Simulation summary

orthorhombic Sb3SmV (Pbcm, orthorhombic); GGA-PBEsol; energy of formation: -0.58 eV/atom
monoclinic AlBMn (C2/m, monoclinic); r²SCAN; energy of formation: -0.19 eV/atom
tetragonal B2GaTa5 (I4/mcm, tetragonal); r²SCAN; energy of formation: -0.57 eV/atom
tetragonal BiN2Th2 (I4/mmm, tetragonal); r²SCAN; energy of formation: -1.73 eV/atom
KZnP (P63/mmc); r²SCAN; energy of formation: -0.59 eV/atom
monoclinic CoGaNa2O4 (Pc, monoclinic); HSE; energy of formation: -1.69 eV/atom
monoclinic Li3O16Ti6Zn3 (P2_1, monoclinic); r²SCAN+U; energy of formation: -2.84 eV/atom
orthorhombic Ca2HfO4 (Pbam, orthorhombic); r²SCAN; energy of formation: -3.55 eV/atom